Calculated properties

RuCo<sub>2</sub>AlC (space group #123) by PBEsol => c<sub>13</sub> 128.1 GPa, c<sub>33</sub> 574.0 GPa, c<sub>44</sub> 114.9 GPa, maximum atom-resolved spin moment 0.421 μ_B, Poisson's ratio (Voigt–Reuss–Hill average) 0.270